* H-covered AlN(0001), reaction GaH(g) + H* → GaH2* (insertion in a surface bond) at a surface Al atom, H on three top atoms in four, 1.00 nm² cell: HSE06-D3(BJ)//r2SCAN+rVV10 (remark: not checked against measurements) ΔE<sub>ads</sub> before reaction (negative if bound) -2.97 eV, product energy referenced to the separated reactants -2.96 eV
* Ge(001)-(2×1):H surface, apart from the reacting sites, reaction BH3(g) → BH2* + H* (dissociative adsorption; BH2 goes to the Sn atom and H to the Ge atom) at the two atoms of one dimer (bare Ge and bare Sn), 2.56 nm² slab cell: rev-vdW-DF2//r2SCAN+rVV10 (remark: not checked against measurements) ΔE<sub>ads</sub> before reaction (negative if bound) -1.06 eV, product energy referenced to the separated reactants -1.12 eV
* otherwise H-covered Si(001)-2×1 with rebonded SB steps, reaction GeH4(g) → GeH3* + H* (dissociative adsorption) at two neighbouring rebonded atoms at a step's foot (bare Si and bare Si), 4.73 nm² cell: RPBE//r2SCAN+rVV10 (remark: not checked against measurements) ΔE<sub>ads</sub> before reaction (negative if bound) 0.06 eV, best-site reaction energy, separated reactants to product (best of the sites found) -2.21 eV
* bromine-passivated Ge(100)-2×1 surface with one bromine atom on each dimer atom, etch step (*Ge)2(*GeBr)GeBr + HBr(g) → (*Ge)2GeBr2 + *GeHBr (HBr breaking the Ge-Ge dimer bond), periodic slab with a lateral area of 1.28 nm²: RPBE//r2SCAN+rVV10 (remark: not checked against measurements) energy of adsorption before reaction (negative = favourable) 0.05 eV, relative energy of the product (separated reactants = 0) 1.40 eV
* (101) surface of α-cristobalite SiO<sub>2</sub> with 4.9 F/nm², etch step (*O)3SiF + CF3(g) → (*O)2SiF• + *OCF3 (CF3• breaking the Si-O back bond, from the O side), lateral cell area of 1.63 nm²: ωB97M-V//r2SCAN+rVV10 (remark: not checked against measurements) adsorption energy of the reactant in the initial state, negative when bound -0.20 eV, minimum ΔE<sub>rxn</sub> over the sites sampled (separated reactants → product) 1.58 eV
* clean (110) facet of rutile-structured SnO<sub>2</sub>, ligand transfer O* + Hhfac → O-H* + hfac*, which hands hfac to a top Sn atom (originally bonded to 5 O), lateral cell area of 1.29 nm²: HSE06-D3(BJ)//r2SCAN+rVV10 (remark: not checked against measurements; sensitive to the slab's thickness) adsorption energy of the reactant in the initial state, negative when bound -1.47 eV, energy of reaction, separated reactants to product -3.05 eV
* amorphous InGaZnO4 with 6.9 OH per nm², reaction O-H* + Si2Cl6 → O-Si(SiCl3)Cl2* + HCl (first ligand exchange; SiCl3 = trichlorosilyl), 1.16 nm² cell: rev-vdW-DF2//r2SCAN+rVV10 (remark: not checked against measurements; a more strongly bound state lies off this path; one patch of a glass that a learned potential made) ΔE<sub>ads</sub> before reaction (negative if bound) -1.08 eV
* hydroxylated α-Al<sub>2</sub>O<sub>3</sub>(0001) surface (15.3 bridging OH nm⁻²), reaction O-SiMe3* + AlMe3 → O-AlMe2* + SiMe4 (inhibitor's displacement; following O-H* + SiMe3(NMe2) → O-SiMe3* + HNMe2; the grafted Si is bonded to one O of the surface), 1.37 nm² slab cell: ωB97M-V//r2SCAN+rVV10 (remark: not checked against measurements) ΔE<sub>ads</sub> before reaction (negative if bound) -0.67 eV, reaction energy from separated reactants to separated products, best site found -1.30 eV
* 4H-SiC(0001) with single-bilayer steps and hydrogen passivation everywhere but the reaction site, reaction SiHCl3(g) → SiCl3* + H* (dissociative adsorption) at two neighbouring atoms of a step's edge (bare C and bare C), 2.62 nm² slab cell: rev-vdW-DF2//r2SCAN+rVV10 (remark: not checked against measurements) ΔE<sub>ads</sub> before reaction (negative if bound) -0.36 eV, product energy referenced to the separated reactants -3.37 eV
* H-covered Si(001)-2×1, reaction BCl3(g) + H* → BCl2* + HCl(g) (exchange with a surface group; the two bonds swap partners) at a surface Ge atom next to Si, 2.36 nm² cell: rev-vdW-DF2//r2SCAN+rVV10 (remark: not checked against measurements) ΔE<sub>ads</sub> before reaction (negative if bound) -0.25 eV, reaction energy ΔE, separated reactants → separated products 0.48 eV, energy of reaction from isolated reactants to adsorbed products, before any product desorbs 0.32 eV, desorption energy of the volatile product 0.16 eV
* (100) crystal plane of beta-phase ZrF<sub>4</sub>, as a surface, ligand transfer F* + HI → I* + HF, which hands I to a top Zr atom (originally bonded to 6 F), lateral cell area of 1.54 nm²: ωB97M-V//r2SCAN+rVV10 (remark: not checked against measurements) adsorption energy of the reactant in the initial state, negative when bound -0.60 eV, overall reaction energy, separated reactants to separated products 0.42 eV, energy of reaction from the isolated reactants to the adsorbed products, without desorption -0.06 eV, energy to desorb the gaseous product 0.48 eV
* amorphous Si3N4 with 4.3 NH2 and 4.3 NH per nm², etch step (*N)2SiF2 + HF(g) → (*N)SiF3 + *NH (HF breaking the Si-N back bond; once the site has reacted with 1 HF), at the Si that starts bonded to F at 1.59, F at 1.61, N at 1.73 and N at 1.75 Å, whose 1.73 Å bond breaks, 1.16 nm² cell: HSE06-D3(BJ)//r2SCAN+rVV10 with a CCSD(T) cluster correction (remark: not checked against measurements; one patch of a glass that a learned potential made; one site of one small amorphous model; the surface is metastable, as it has a lower form) energy of adsorption before reaction (negative = favourable) -0.35 eV